{"compound": "VWN2", "space_group": "Imm2, No. 44", "method": "DFT (PBEsol)", "cell volume per atom [Å3/atom]": 9.2}